Calculated properties

## cubic double perovskite strontium aluminum niobate
PBEsol results
D_calc: 5.55 g/cc

## Ac₃Mg₃Ni₂Zn [P6̄2m]
r²SCAN results
D_calc: 6.90 g/cc
cohesive energy Ec: 3.13 eV per atom
D(EF): 0.626 per eV per atom

## Ba₂CuSi [R3m]
r²SCAN results
D_calc: 4.07 g/cc
energy relative to the most stable decomposition products: 17 meV per atom
cohesive energy Ec: 3.47 eV per atom
D(EF): 0.63 per eV per atom

## fluorite-type uranium dinitride, no spin
r²SCAN+rVV10 results
D_calc: 12.20 g/cc
cohesive energy Ec: 6.82 eV per atom
expt.: UN2 (cubic, Fm-3m): density 11.73 g/cm³ (theoretical (full) density)

## Er2MgNi2 [P4/mbm]
r²SCAN results
D_calc: 8.19 g/cc
energy relative to the most stable decomposition products: 10 meV per atom
D(EF): 0.70 per eV per atom

## LuMg₂ [P4/nmm]
r²SCAN results
D_calc: 5.00 g/cc
energy relative to the most stable decomposition products: 22 meV per atom
cohesive energy Ec: 2.61 eV per atom
D(EF): 0.46 per eV per atom

## zirconium nitride fluoride (ZrNF) [Pmmn]
r²SCAN+D4 results
D_calc: 5.41 g/cc

## perovskite-type rubidium tantalate
r²SCAN results
D_calc: 7.96 g/cc
energy relative to the most stable decomposition products: 24 meV per atom
cohesive energy Ec: 6.25 eV per atom

## LaCoSi [P4/nmm]
r²SCAN+rVV10 results
D_calc: 6.35 g/cc
energy relative to the most stable decomposition products: -67 meV per atom
cohesive energy Ec: 5.32 eV per atom
D(EF): 0.29 per eV per atom

## Th₂Si₃Te [Ama2]
r²SCAN+rVV10 results
D_calc: 7.64 g/cc
energy relative to the most stable decomposition products: 66 meV per atom
cohesive energy Ec: 5.76 eV per atom
D(EF): 0.25 per eV per atom

## As4TeSe5 [P21]
r²SCAN+rVV10 results
D_calc: 5.07 g/cc
energy relative to the most stable decomposition products: -1 meV per atom
cohesive energy Ec: 2.94 eV per atom

## PtSi₃₉ [I4̄]
r²SCAN results
D_calc: 2.66 g/cc
energy relative to the most stable decomposition products: 41 meV per atom
cohesive energy Ec: 4.69 eV per atom

## AcAlSi [C2/m]
r²SCAN results
D_calc: 6.22 g/cc
energy relative to the most stable decomposition products: 23 meV per atom
cohesive energy Ec: 4.56 eV per atom
D(EF): 0.30 per eV per atom

## Rb₂Zn₃O₄ [C2/c]
r²SCAN+rVV10 results
D_calc: 5.25 g/cc
energy relative to the most stable decomposition products: -27 meV per atom
cohesive energy Ec: 3.61 eV per atom

## CeZr2Sb [Cmcm]
r²SCAN+rVV10 results
D_calc: 6.92 g/cc
cohesive energy Ec: 5.47 eV per atom
D(EF): 0.585 per eV per atom

## pyrochlore yttrium pyrogermanate [Fd3̄m]
r²SCAN results
D_calc: 5.93 g/cc
energy relative to the most stable decomposition products: -48 meV per atom
cohesive energy Ec: 6.12 eV per atom

## ZrNi₂Si₂ [I4/mmm]
r²SCAN results
D_calc: 6.48 g/cc
energy relative to the most stable decomposition products: -44 meV per atom
cohesive energy Ec: 5.70 eV per atom
D(EF): 0.52 per eV per atom

## LaPaO₄ [P4/mmm]
r²SCAN+rVV10 results
D_calc: 8.64 g/cc
energy relative to the most stable decomposition products: 39 meV per atom
cohesive energy Ec: 7.75 eV per atom

## Ir₃Be₂ [I4/mmm]
r²SCAN results
D_calc: 16.69 g/cc
energy relative to the most stable decomposition products: 386 meV per atom
cohesive energy Ec: 5.87 eV per atom
D(EF): 0.59 per eV per atom

## Zn₃WCl₁₂ [P3̄1m]
rev-vdW-DF2 results
D_calc: 3.59 g/cc
energy relative to the most stable decomposition products: 19 meV per atom

## Hf₃GeN [Cmcm]
r²SCAN results
D_calc: 12.82 g/cc
energy relative to the most stable decomposition products: -19 meV per atom
cohesive energy Ec: 6.77 eV per atom
D(EF): 0.40 per eV per atom

## MgH₂F₄ [R3̄]
r²SCAN+rVV10 results
D_calc: 2.56 g/cc
energy relative to the most stable decomposition products: 21 meV per atom
cohesive energy Ec: 4.03 eV per atom

## hexagonal Gd2O2S [P-3m1]
r²SCAN results
D_calc: 7.33 g/cc
energy relative to the most stable decomposition products: -119 meV per atom
cohesive energy Ec: 6.76 eV per atom
expt.: density 7.33 g/cm³ (X-ray)

## CsRh₂P₂ [I4/mmm]
r²SCAN+rVV10 results
D_calc: 6.09 g/cc
energy relative to the most stable decomposition products: -129 meV per atom
cohesive energy Ec: 4.77 eV per atom
D(EF): 0.26 per eV per atom